{"formula": "CaAgF4", "sg": "C2/c", "case": "neutral F_i center, supercell size: 24 atoms, reference: pure elements", "xc": "r2SCAN meta-GGA", "formation energy [eV]": -1.29}
{"formula": "Zr3Nb4N7", "sg": "Cm", "case": "neutral v_Nb center (site 1 of 4), supercell size: 42 atoms, reference: pure elements", "xc": "PET-OMat-S (machine-learned potential)", "formation energy [eV]": 0.57}
{"formula": "Mg5LaAg4", "sg": "P4/mmm", "case": "neutral Ag_Mg center (site 2 of 3), supercell size: 40 atoms, reference: pure elements", "xc": "GGA-PBEsol", "formation energy [eV]": 0.08}
{"formula": "MgZnS2", "sg": "P-4m2", "case": "neutral S vacancy, under +1.5% of biaxial strain in the (001) plane, 32-atom cell, from the pure elements", "xc": "MACE-MPA-0 (machine-learned potential)", "formation energy [eV]": 4.06}
{"formula": "GaAlAsSb", "sg": "P3m1", "case": "neutral Al_As center, supercell size: 36 atoms, reference: pure elements", "xc": "PET-OMat-S (machine-learned potential)", "formation energy [eV]": 2.02}
{"formula": "Sc3Fe7Ga2", "sg": "C2/m", "case": "neutral v_Sc center (20-fold site), supercell size: 36 atoms, reference: pure elements", "xc": "r2SCAN+rVV10", "remark": "doubtful: it includes the strain energy of another functional's geometry", "formation energy [eV]": 3.85}
{"formula": "CaSc2Pd2", "sg": "P4/mbm", "case": "neutral v_Ca center, supercell size: 30 atoms, reference: pure elements", "xc": "r2SCAN+SOC", "remark": "doubtful: it includes the strain energy of another functional's geometry", "formation energy [eV]": 0.98}
{"formula": "TaVN", "sg": "P3m1", "case": "neutral Va_V center, supercell size: 27 atoms, reference: pure elements", "xc": "PET-OMat-S (machine-learned potential)", "formation energy [eV]": 2.22}
{"formula": "ZrS2 (zirconium disulfide)", "sg": "C2/m", "case": "neutral S_Zr center (site 2 of 2), 36-atom supercell, S-rich conditions", "xc": "HSE06 hybrid DFT", "remark": "doubtful: it includes the strain energy of another functional's geometry", "formation energy [eV]": 2.14}
{"formula": "ScTi2Al4", "sg": "I4/mmm", "case": "neutral Al_Ti center, supercell size: 28 atoms, reference: pure elements", "xc": "r2SCAN meta-GGA", "formation energy [eV]": 0.51}
{"formula": "Ni2ZnAl2", "sg": "P-3m1", "case": "neutral Al vacancy, 30-atom cell, from the pure elements", "xc": "SevenNet-l3i5 (machine-learned potential)", "formation energy [eV]": 2.73}
{"formula": "GaAl6N3P4", "sg": "R3m", "case": "neutral v_Al center (site 5 of 6), supercell size: 42 atoms, reference: pure elements", "xc": "PET-OMat-S (machine-learned potential)", "formation energy [eV]": 2.98}
{"formula": "PbCd3Se2Te2", "sg": "Pm", "case": "neutral Se_i center, supercell size: 32 atoms, reference: pure elements", "xc": "r2SCAN+SOC", "remark": "doubtful: it includes the strain energy of another functional's geometry", "formation energy [eV]": 0.76}
{"formula": "Hf2ZrCr2N5", "sg": "R-3m", "case": "neutral Hf_Cr center, supercell size: 40 atoms, reference: pure elements", "xc": "r2SCAN+rVV10", "remark": "doubtful: it includes the strain energy of another functional's geometry", "formation energy [eV]": -2.58}
{"formula": "AgCu2", "sg": "C2/m", "case": "neutral v_Cu center (site 3 of 3), 36-atom supercell, Ag-rich conditions", "xc": "GGA-PBEsol", "remark": "doubtful: it relaxed to a cell whose proportions differ from the given one's by over 8%", "formation energy [eV]": 1.05}
{"formula": "Pb4Cd3S7", "sg": "Cm", "case": "neutral H interstitial, 42-atom cell, from the pure elements", "xc": "BEEF-vdW", "remark": "doubtful: it includes the strain energy of another functional's geometry", "formation energy [eV]": 1.78}
{"formula": "Ga3Al3NAs5", "sg": "Pm", "case": "neutral As vacancy (site 4 of 5), 24-atom cell, from the pure elements", "xc": "r2SCAN meta-GGA", "formation energy [eV]": 3.18}
{"formula": "Ba3SiO", "sg": "Imma", "case": "neutral v_Si center, supercell size: 30 atoms, reference: pure elements", "xc": "SevenNet-0+D3(BJ) (machine-learned potential)", "formation energy [eV]": 1.21}
{"formula": "Ba3Nb2S7", "sg": "I4/mmm", "case": "neutral v_Ba center (12-fold site), supercell size: 24 atoms, reference: pure elements", "xc": "rev-vdW-DF2", "remark": "doubtful: it includes the strain energy of another functional's geometry", "formation energy [eV]": 5.65}
{"formula": "ScPd6Sb", "sg": "P4/mmm", "case": "neutral Sb_Sc center, supercell size: 32 atoms, reference: pure elements", "xc": "N12", "remark": "doubtful: it includes the strain energy of another functional's geometry", "formation energy [eV]": 1.20}
{"formula": "Ta3CrAl2C2", "sg": "P3m1", "case": "neutral Al_Ta center (site 3 of 3), supercell size: 32 atoms, reference: pure elements", "xc": "DFT-LDA", "remark": "doubtful: it includes the strain energy of another functional's geometry", "formation energy [eV]": 1.65}
{"formula": "Ba2FeNbO6 (barium iron niobate)", "sg": "Fm-3m", "case": "neutral v_Fe center, supercell size: 40 atoms, reference: pure elements", "xc": "r2SCAN meta-GGA", "remark": "not the ground state", "formation energy [eV]": 7.99}
{"formula": "Sc6InAlN8", "sg": "Cm", "case": "neutral Sc vacancy (site 5 of 6), 32-atom cell, from the pure elements", "xc": "GGA-PBEsol", "formation energy [eV]": 9.52}
{"formula": "CsPbBiCl6", "sg": "P312", "case": "neutral Cs_i center, supercell size: 27 atoms, reference: pure elements", "xc": "r2SCAN meta-GGA", "formation energy [eV]": -0.97}